{"formula": "TiAl3", "sg": "I4/mmm", "case": "interstitial carbon (C_{i}) diffusion, highest saddle point along the three-dimensional migration path, C adjacent to 1 Ti and 3 Al", "xc": "r²SCAN", "lower C vibrational frequency ħω normal to the jump path in a rigid host lattice [meV]": 49, "upper local-mode energy ħω_⊥ of carbon transverse to the path (frozen host) [meV]": 111}
{"formula": "Ge(100)(2×1) with two H atoms per dimer (one on each Ge)", "case": "etch step (*Ge)2(*GeH)GeH + H2O(g) → (*Ge)2(*GeH)Ge(OH) + H2(g) (H2O replacing H), A_cell = 1.28 nm²", "xc": "transition-state theory on RPBE//r2SCAN+rVV10", "remark": "r2SCAN+rVV10 missed its lab check on barriers", "log10 of the reaction rate per free site in s⁻¹ from the gas phase at 1 Torr and 25 °C": -27.1, "log10 of the reaction rate per free site in s⁻¹ from the gas phase at 1 Torr and 250 °C": -14.2, "log10 of the reaction rate per free site in s⁻¹ from the gas phase at 1 Torr and 600 °C": -7.2}
{"formula": "symmetric Σ13 (431) [-111] tilt boundary in BCC iron", "xc": "r²SCAN", "remark": "not checked against measurements", "ideal work of cleavage of the bulk crystal on the GB planes [J/m²]": 5.22}
{"formula": "Ru(CH2CHCH2)* + H* → Ru* + CH3CHCH2* on Ru(0001)", "xc": "optB88-vdW//rev-vdW-DF2", "remark": "this method puts whole depositions too far uphill", "reaction energy with each species adsorbed separately [eV]": 0.36}
{"formula": "amorphous indium zinc oxide with an atomic In:Zn ratio of 1:3", "case": "In atom (bonded to 5 O; 2.82 Å from the defect) at an O vacancy (charge +2; the missing O was bonded to 3 In and 1 Zn; nearest metals Zn at 1.7 Å, In at 2.6 Å, In at 2.7 Å, In at 2.8 Å and Zn at 3.2 Å)", "xc": "r²SCAN", "remark": "not checked against measurements; a learned potential made the glass; includes a lasting rearrangement of the glass; without the cell's charged background, about 0.2 eV higher per unit of positive charge; with the core hole its sign may differ", "In 1s binding energy shift in the initial-state approximation, relative to the In mean in the pristine film [eV]": 0.34, "initial-state ΔBE(In 1s) vs. the same atom without the defect [eV]": 0.12}
{"formula": "single Pt atom on free-standing monolayer 1H-WSe2 with a V_WSe6 vacancy complex (one W and its six Se neighbours missing)", "case": "adsorption site, 74-atom periodic sheet", "xc": "r2SCAN+rVV10", "absolute HOMO level on the vacuum scale, atom side [eV]": -5.30, "energy of the lowest unoccupied state referenced to the atom-side vacuum level [eV]": -4.87}
{"formula": "gaseous NiCp2", "xc": "ωB97X-D3(BJ)", "dipole moment [D]": 0.00}
{"formula": "gas-phase reaction Ta(CH3O)5 → Ta(CH3O)3(HCHO) + CH3OH", "xc": "transition-state theory on PBE0-D3(BJ) with Lindemann falloff", "remark": "the same calculation in ωB97M-V missed its lab check on main-group rates; the saddle lies below the separated products", "lg(k/s⁻¹) at 300 °C in 100 Pa of N2": -4.4}
{"formula": "gaseous AlH(NMe3)", "case": "name: hydrido(trimethylamine)aluminium", "xc": "r2SCAN-D4//ωB97X-D3(BJ)", "remark": "not checked against measurements; more diffuse functions might bind the anion more; the ion is at best metastable; a dipole-bound anion wouldn't show in this basis", "adiabatic EA with the anion optimized to a complex of weakly interacting fragments [eV]": -0.21}
{"formula": "6-atom Ag cluster on α-cristobalite SiO2(101) with 4.9 F per 100 Å²", "case": "lowest-energy geometry found, no chemical reaction with the support", "xc": "r2SCAN+rVV10", "remark": "this method missed its lab check; the program warned about an electronic state", "binding energy of one atom to the rest of the adsorbed cluster, relative to an isolated adatom (positive if bound) [eV]": 2.31}
{"formula": "clean m-HfO2(-111)", "case": "surface Hf atom (bonded to 6 O, and to O of the adsorbate; 1.0 Å below the adsorbate-free surface's top heavy atom; one of 2 alike) beside intact adsorbed acetylacetone (enol), 0.76 nm⁻² coverage", "xc": "HSE06 ΔSCF on r2SCAN+rVV10 geometries", "remark": "its lab check passed, but had no case like this; its calibration, in a metal, may not carry over; at best metastable, as a reacted form is lower; less sure for a transition metal in a compound", "BE(Hf 4f7/2) relative to E_vac of the surface prior to adsorption (single-line experimental calibration) [eV]": 21.63}
{"formula": "gaseous cyclohexanone⁺", "case": "doublet, cation of: cyclohexanone", "xc": "ωB97X-D3(BJ)", "Hirshfeld partial charge on oxygen [e]": 0.06, "partial charge (Hirshfeld) of the C not bound to any H [e]": 0.26, "least positive CH2 fragment charge (Hirshfeld) [e]": 0.08, "highest Hirshfeld charge on any CH2 group [e]": 0.19, "O Hirshfeld spin population": 0.59, "spin population from Hirshfeld analysis on the carbon atom carrying no hydrogen": 0.08}
{"formula": "am-InGaZnO4", "case": "In atom (bonded to 5 O and 1 H; to 5 O without the defect; 1.88 Å from the defect) at an O vacancy holding one H (charge -1; as H on metal; the missing O was bonded to 3 In; nearest metals In at 1.9 Å, In at 2.0 Å, In at 2.2 Å, Zn at 3.0 Å and In at 3.1 Å)", "xc": "r²SCAN", "remark": "such values missed their lab check, which had only other elements; a learned potential made the glass; it may ionize in a larger cell; metals trap two of the electrons, and in HSE06 such forms are almost never as stable as charge +1", "¹¹⁵In nuclear quadrupole coupling constant (C_Q) [MHz]": 157, "asymmetry parameter η of the electric field gradient tensor": 0.58}
{"formula": "the reactant complex of the gas-phase abstraction Ru(EtCp)2 + OH → Ru(cyclo[C(CHCH3)CHCHCHCH])(EtCp) + H2O", "case": "doublet", "xc": "r2SCAN-D4//ωB97X-D3(BJ)", "remark": "not checked against measurements", "298 K enthalpy referenced to the isolated reactants [kJ/mol]": -25.2}
{"formula": "aqueous cleavage of the Ge-Ge bond of Ge(GeH3)(OH)2-GeH3 (a cluster model of germanium) by two HF", "case": "1 M pre-complexed etchant, +3 explicit H2O, associative route", "xc": "PBE0-D3(BJ)/SMD//B3LYP-D4", "remark": "this method missed its lab check; the change with temperature is unreliable; a lower path may exist; ωB97M-V's barriers for Ge and SiGe are far above those from measured etch rates", "log10 of the Eyring rate constant per bond (s⁻¹) at 80 °C and 1 M preassociated etchant": -10.2}
{"formula": "α-Al2O3", "sg": "R-3c", "case": "interstitial Cr, in the growth that favours it most, with chemical potentials relative to the elements of 0 eV for Cr", "xc": "r2SCAN with HSE06 band edges", "remark": "a lower state may be missing; the defect may not keep this charge in a larger cell; an unsure finite-size correction; not checked against measurements", "formation energy (charge +5, Fermi level at VBM) [eV]": -7.38}
{"formula": "surface reaction Si3H8_ads → SiH3SiH2_ads + SiH3_ads on Mo3Si(110), Si termination", "xc": "harmonic transition-state theory on r2SCAN+rVV10//rev-vdW-DF2", "remark": "the same calculation in rev-vdW-DF2 missed its lab check on barriers; an earlier saddle may be higher; it probably has a faster way to split", "lg(k_fwd/s⁻¹) at 200 °C": 7.7, "lg(k_fwd/s⁻¹) at 300 °C": 8.6, "lg(k_fwd/s⁻¹) at 400 °C": 9.3, "log10 of the fraction of gas-phase collisions with the surface that lead to reaction at 300 °C": 0.0}
{"formula": "bare Mo(110) slab", "case": "Si atom (bonded to 3 Cl and Si; one of 2 alike) of intact adsorbed Si2Cl6, 0.89 nm⁻² coverage", "xc": "PBEsol ΔSCF on r2SCAN+rVV10 geometries", "remark": "its lab check passed, but had no case like this; at best metastable, as a reacted form is lower", "Si 2p3/2 binding energy (referenced to the Fermi level, calibrated to one measured line) [eV]": 102.36}
{"formula": "scandium–ruthenium neutral-atom pair in isolation", "case": "lowest-lying state found, measured from the free-atom dissociation limit", "xc": "scalar-relativistic LDA", "remark": "not checked against measurements", "E_int at R = 0.25 Å [eV]": 9575.7, "E_int at R = 0.3 Å [eV]": 6378.6, "E_int at R = 0.35 Å [eV]": 4294.5, "E_int at R = 0.4 Å [eV]": 2983.4, "E_int at R = 0.45 Å [eV]": 2144.0, "E_int at R = 0.5 Å [eV]": 1576.8}
{"formula": "adsorbate-free Cu(111) surface", "case": "ordered monolayer of the thiol C2H6S (R-SH → RS* + ½ H2, R = ethyl), Γ = 5.21 molecules nm⁻², 2/cell", "xc": "optB88-vdW on rev-vdW-DF2 geometries", "remark": "this kind of calculation missed its lab check; without the metal adatoms that real thiolates bind; such changes were mostly too negative; noisy by about 0.05 eV", "overlayer-induced change in work function ΔW [eV]": -1.36}
{"formula": "Si3H8 adsorbed on the Si-terminated TaSi2(10-12) surface pre-covered by 6.5 I nm⁻²", "case": "slab cell with a surface area of 1.53 nm²", "xc": "optB88-vdW//rev-vdW-DF2", "remark": "the search may have missed a lower arrangement of the layer; a rough estimate, and no saddle", "penetration barrier through the adlayer, relative to the gas-phase molecule [eV]": 1.39}
{"formula": "cadmium–platinum neutral-atom pair in isolation", "case": "lowest-lying state found, measured from the free-atom dissociation limit", "xc": "scalar-relativistic r2SCAN", "remark": "not checked against measurements", "E_int at R = 0.4 Å [eV]": 8265.9, "E_int at R = 0.45 Å [eV]": 5741.0, "E_int at R = 0.5 Å [eV]": 4113.4, "E_int at R = 0.6 Å [eV]": 2263.8, "E_int at R = 0.7 Å [eV]": 1299.0, "E_int at R = 0.8 Å [eV]": 762.2}
{"formula": "t-HfO2 (space group P42/nmc) with 6.25% Sc on cation sites, 1.56% compensating V_O and 1.56% uncompensated V_O, each per O site", "case": "zero external stress, random alloy modelled by one Hf30Sc2O62 SQS", "xc": "LDA", "remark": "not checked against measurements; the tetragonal cell is distorted, and is tetragonal only on average", "mean optical dielectric constant": 5.37}
{"formula": "monoclinic ZrO2", "sg": "P21/c", "case": "vacancy of Zr, net spin 0 μB at charge 0 and 1 μB at charge -1", "xc": "r²SCAN", "remark": "a lower electronic state was found; such values missed their lab check", "E_rel (q = 0, from the q = -1 geometry) [eV]": 1.58}
{"formula": "gaseous GaF2(OH)", "case": "name: difluoro(hydroxo)gallium", "xc": "ωB97X-D3(BJ)", "Hirshfeld partial charge on gallium [e]": 0.78, "Hirshfeld (stockholder) charge of each F atom [e]": -0.29, "Hirshfeld charge on the OH ligand [e]": -0.19}
{"formula": "Ba-doped m-ZrO2 (P21/c), 3.12 cat% Ba, with 1.56% compensating O vacancies", "case": "in-plane cell vectors of the polar phase's (001) plane scaled by +3% biaxial strain, own orientation of lowest energy, one special quasi-random Zr31BaO63 cell", "xc": "LDA", "remark": "not checked against measurements", "min(apc, bpc, cpc) [Å]": 5.079, "intermediate edge length of the pseudocubic cell [Å]": 5.168, "largest of the three pseudocubic cell lengths [Å]": 5.389}
{"formula": "gaseous WO2Br2", "case": "name: dibromodioxotungsten", "xc": "ωB97X-D3(BJ)", "W–O distance (center to ligand) [Å]": 1.687, "W–Br distance (center to ligand) [Å]": 2.394, "∠Br–W–Br [degrees]": 113, "Br–W–O angle [degrees]": 109, "∠O–W–O [degrees]": 107}
{"formula": "otherwise H-covered 4H-SiC(000-1)", "case": "reaction H(g) + CH3* → CH4(g) (abstraction by a radical) at a surface C atom, a neighbouring C bears H, 0.98 nm² cell", "xc": "HSE06-D3(BJ)//r2SCAN+rVV10", "remark": "its k-points omit Γ, so the gap may be too wide", "calculated thin-slab band gap with surface states for the starting surface [eV]": 3.80, "pre-reaction HOMO level of the slab relative to E_vac [eV]": -4.62, "vacuum-aligned lowest empty level of the slab before the surface reaction [eV]": -0.81, "calculated E_gap (thin slab, incl. surface states, TS) [eV]": 2.60, "calculated energy gap of the reacted thin slab including surface states once any gaseous product has left [eV]": 1.93, "vacuum-aligned highest occupied eigenvalue of the slab in the final state without any gas-phase product [eV]": -4.64}
{"formula": "perovskite cell of 8 SrHfO3 units with 2 of its strontium atoms replaced by barium", "case": "single SQS cell, stress σ = 0, SG P21/m, pseudocubic setting with a ≤ b ≤ c", "xc": "LDA", "remark": "the same calculation in r2SCAN+rVV10 missed its lab check", "soft TO mode frequency for E ∥ a [cm⁻¹]": 129, "frequency of the b-polarised soft phonon [cm⁻¹]": 124, "ω_soft (E ∥ c) [cm⁻¹]": 202, "soft-mode fraction of the ionic dielectric constant along a": 0.19, "ratio of the soft-mode dielectric strength to the ionic permittivity along b": 0.16, "proportion of the ionic dielectric response along c arising from the soft phonon": 0.23}
{"formula": "gaseous (CF3)2CO", "case": "name: hexafluoroacetone", "xc": "r2SCAN-D4//ωB97X-D3(BJ)", "remark": "this method's mean absolute error is over its lab check's limit", "first vertical ionization energy [eV]": 11.36, "adiabatic electron affinity (AEA) [eV]": 1.59}
{"formula": "the reaction C2H5* → C2H4* + H* on Al/Rh-terminated RhAl(110)", "xc": "harmonic transition-state theory on RPBE//rev-vdW-DF2", "lg(k_fwd/s⁻¹) at 200 °C": 6.6, "lg(k_fwd/s⁻¹) at 300 °C": 7.6, "lg(k_fwd/s⁻¹) at 400 °C": 8.3, "log10 of the reverse reaction rate per site in s⁻¹ at unit coverages and 300 °C": 4.1}
{"formula": "amorphous In-Ga-Zn oxide (In:Ga:Zn = 2:3:1)", "case": "O vacancy (charge +1; the missing O was bonded to 1 In and 2 Ga; nearest metals Ga at 1.8 Å, In at 2.3 Å, Ga at 2.6 Å, Ga at 3.4 Å and Ga at 3.8 Å)", "xc": "r²SCAN", "remark": "not checked against measurements; a learned potential made the glass; this form is never the stable one in HSE06", "standard deviation σ of the entire In, Ga and H hyperfine pattern in ESR [mT]": 106.7, "root-mean-square width of the entire electron spin resonance spectrum arising from indium, gallium and hydrogen hyperfine interactions (neglecting the nucleus that broadens it most) [mT]": 40.1, "spin participation ratio (as a fraction of a cell of about 170 atoms)": 0.030}